Simulation summary

formula  symmetry  case  theory  result
AsP5Sc8Se2  Immm  -  SevenNet-l3i5 (machine-learned potential)  bulk modulus 95 GPa
Nb2PdSe6  -  2D sheet  r2SCAN+rVV10  density of states within about 0.2 eV of the Fermi level 0.156 states/eV per atom